Simulation summary

beta-SiC, Be_Si, 3C polytype, charge 0, spin 1, about C2v symmetry, nucleus: Si with 4 C at 1.87 to 1.90 Å, 1.87 Å from the atom with the most spin, mean of 4 alike by DD-PBE0 on HSE06 geometries → Voronoi spin population of the atom 0.005 electrons